Computed values

Q: What does HSE06 give for KSn₂AsBr₂ in P6̄m2?
A: The calculated bandgap energy is 0.0 eV.

Q: What does PBE give for PbRu3O8 in Cmmm (-1.5% biaxial strain in the (001) plane)?
A: The longest Ru–X distance (X = first-shell neighbor) is 2.026 Å and the strain perpendicular to the (001) plane is 1.279 %.

Task: estimate the PBE result for ordered CdSe₀.₂₅Te₀.₇₅ in P3m1.
Answer: calculated bandgap energy 0.3 eV

Q: What does PBE+D3(BJ) give for CdSSe₄ in Pmn2₁ (+1.6% uniaxial strain parallel to [100])?
A: The calculated smallest direct gap is 0.615 eV.

Q: What does SevenNet-l3i5 (machine-learned potential) give for ordered W₀.₇₅Mo₀.₂₅O₃ in I4mm (+1.2% (001) biaxial strain)?
A: The strain energy E_s is 5.928 meV/atom and the mean in-plane stress (negative in compression) is 5.444 GPa.

Q: What does PET-MAD-S 1.6 (machine-learned potential) give for TiW in Cmmm (+1.5% uniaxial strain parallel to [010])?
A: The lowest optical phonon frequency at Γ (imaginary shown as negative) is 145.9 cm-1.

Task: estimate the r2SCAN result for MgAg₂In in Fm3̄m (remark: doubtful: the k-mesh, or the interpolation on it, may be too coarse).
Answer: average DOS within approximately ±0.2 eV of the Fermi level 0.200 states/eV per atom and mean carrier speed at the Fermi energy 14.78 10⁵ m/s

Q: What does RPBE give for Fe₂ScIn₃S₈ in R3̄m?
A: The calculated bandgap energy is 0.0 eV.

Task: estimate the PET-OMat-S (machine-learned potential) result for Hf5SnN6 in C2/m.
Answer: heat of formation -1.3 eV atom⁻¹

Q: What does PET-OMat-S (machine-learned potential) give for ordered Ta₀.₅Nb₀.₅C in P4/mmm (+1.5% uniaxial strain parallel to [110])?
A: The strain energy E_s is 4.200 meV/atom and the tension-positive uniaxial stress is 7.711 GPa.

Task: estimate the PBE result for Be₅Zn in P6/mmm.
Answer: lowest optical phonon frequency at Γ (imaginary shown as negative) -173.7 cm-1

Q: What does LDA give for Zn₂CdSe₃ in Cmc2₁?
A: The electron band mass is 0.07 m0.

Task: estimate the GFN1-xTB (tight binding) result for MoSeS in P3̄m1 (+3.6% (0001) biaxial strain) (remark: doubtful: it relaxed to a cell whose proportions differ from the given one's by over 8%).
Answer: strain energy E_s 24.60 meV/atom and mean in-plane stress (negative in compression) 5.406 GPa

Task: estimate the PBE result for In₂Bi in P6/mmm.
Answer: lowest optical phonon frequency at Γ (imaginary shown as negative) -39.10 cm-1

Task: estimate the PET-MAD-S 1.6 (machine-learned potential) result for ordered Zr₀.₂Ti₀.₈N in I4/m (+2.4% uniaxial strain parallel to [100]).
Answer: strain energy E_s 6.992 meV/atom and tension-positive uniaxial stress 9.174 GPa

Q: What does PBE give for SnSrTi₂O₆ in P4mm (remark: without LO-TO splitting)?
A: The maximum zone-center phonon frequency (no LO-TO splitting) is 837 cm-1.